We ran HSE06 on r²SCAN geometries on a Ga atom (bonded to 4 O; 3.67 Å from the defect) at an O vacancy holding one H (charge -1; as H on metal; the missing O was bonded to 1 In, 1 Ga and 1 Zn; nearest metals In at 1.9 Å, Ga at 2.0 Å, Zn at 2.4 Å, In at 2.5 Å and Ga at 3.0 Å) in a-InGaZnO (In:Ga:Zn = 3:2:1) (remark: such values missed their lab check; a learned potential made the glass; it may ionize in a larger cell; metals trap two of the electrons, and in HSE06 such forms are almost never as stable as charge +1; includes a lasting rearrangement of the glass) and found that its quadrupole coupling C_Q of ⁷¹Ga is -16.6 MHz.